Crystal & Symmetry & Theory & Remark & Energy relative to the hcp structure [meV/atom] \\
\hline
Ti & Im-3m & TPSS & doubtful: it includes the strain energy of another functional's geometry & 109.9 \\